Q: What does r²SCAN give for NaLi2AcP2 (P-3m1) (-0.8% uniaxial strain along [0001])?
A: The median energy of the optical transitions is 4.377 eV.

Task: estimate the BEEF-vdW result for Mn4Ru8SbAs3 (Pm-3m) (-2.25% uniaxial strain along [001]).
Answer: density of states within about 0.4 eV of the Fermi level 0.610 states/eV per atom, spin polarisation near the Fermi level 80.79 %, largest spin moment on one atom 3.494 μB, energy relative to the unstrained cell 4.962 meV/atom and uniaxial stress, positive in tension -5.016 GPa